Computed values

DFT-PBEsol gives Bi5As4Te in Immm (at 1 GPa) an electronic DOS in a window of about ±0.2 eV centered on the Fermi energy of 0.343 states/eV per atom.
TASK predicts that Pb3SeTe2 in Cmmm (at 2 GPa) has an electronic DOS in a window of about ±0.2 eV centered on the Fermi energy of 0.298 states/eV per atom.
DFT-HSE06 gives TaNbInGe in P-3m1 (remark: doubtful: it relaxed to a cell whose proportions differ from the given one's by over 8%) a calculated Eg of 0.00 eV.
N12 gives BeZn3S3Se in Cm a mean atomic volume of 18.5 Å3/atom.
DFT-r2SCAN gives pyrite-type PdS2 in Pa-3 (at 4 GPa) a reflectance at 589 nm of 21.92 %, a real refractive index (589 nm) of 2.375, a real refractive index (193 nm) of 1.921 and an extinction coefficient k at 193 nm of 1.248.
DFT-r2SCAN predicts that TlYbF3 in Pm-3m (remark: 4f levels left out) has a median optical transition energy of 8.446 eV.
PET-OMAD-S (machine-learned potential) predicts that AgZnIn2 in R-3m (+2.4% biaxial strain in (0001), no Poisson relaxation) has an energy difference ΔE with respect to the unstrained lattice of 7.969 meV/atom and an avg. in-plane stress (+ = tension) of 2.483 GPa.
DFT-r2SCAN predicts that Y3AgO in P4/mbm has a density of 6.094 g/cc, a mean distance to the closest neighbouring atom of 2.531 Å, an a of 6.614 Å, a unit-cell edge length c of 4.866 Å and a ⟨d⟩ from the Ag site to its 8 NNs of 3.183 Å.
DFT-HSE06 predicts that PbHg4S5 in I4/mmm (in the unit cell of PbCd4S5) has an electronic DOS in a window of about ±0.2 eV centered on the Fermi energy of 0.144 states/eV per atom.
MS1 gives PuAl2 in Cmmm a total magnetic moment per atom of 0.00 μB per atom.
DFT-r2SCAN predicts that K2SF2Cl4 in I4/mmm has a harmonic mean of the directional hole effective masses of 1.562 m₀.
DFT-PBEsol predicts that Mn2IrCo2PtAl2 in P-4m2 has an electronic DOS in a window of about ±0.2 eV centered on the Fermi energy of 0.350 states/eV per atom, a spin polarization ratio near the Fermi energy of 94.13 %, a modulus of rigidity (Hill average) of 90.96 GPa, a Hill Young's modulus EH of 239.4 GPa, an elastic stiffness constant C11 of 372.8 GPa and an elastic stiffness constant C12 of 93.70 GPa.
MS-B86bl gives Ca2Au4Zn3Ga in P-4m2 (remark: doubtful: it includes the strain energy of another functional's geometry) a ΔEf of -0.54 eV/atom.
PBEsol+D3 gives AgGaS2 in R-3m (strained +2.25% in shear between [11-20] and [1-100]) (remark: doubtful) a harmonic mean of the directional hole effective masses of 0.575 m₀.
DFT-r2SCAN gives MnZnF4 in P-1 (remark: not the ground state) a modulus of rigidity (Hill average) of 29.57 GPa, a Hill Young's modulus EH of 80.38 GPa, a largest atomic spin magnetic moment of 4.408 μ_B, an isotropic Poisson ratio (VRH) of 0.359, a longitudinal wave velocity of the polycrystalline aggregate of 5.462 km s⁻¹ and a transverse sound velocity vt of the polycrystalline aggregate of 2.561 km s⁻¹.
DFT-PBEsol predicts that Na4HgP2 in R-3m (+1.5% axial strain in the [0001] direction) (remark: doubtful) has a mean high-frequency relative permittivity of 6.077 and an orientationally averaged refractive index in the long-wavelength limit of 2.465.